Task: estimate the DD-RSH-CAM result for Si on P's site in In4AsP3 in P-43m (an ordered alloy).
Answer: d<sub>min</sub>(Si–In), q = 0 2.56 Å and displacement of Si from the lattice site in charge state 0 0.07 Å

Task: estimate the HSE06 result for a substitutional Si impurity at the Se site (Si<sub>Se</sub>) in γ-InSe (Wyckoff 3a site, 3-fold coordinated by In, mean neighbour distance 2.65 Å).
Answer: d<sub>min</sub>(Si–In), q = 0 2.53 Å, displacement of Si from the lattice site in charge state 0 0.20 Å, d<sub>min</sub>(Si–In), q = -1 2.54 Å and displacement of Si from the lattice site in charge state -1 0.12 Å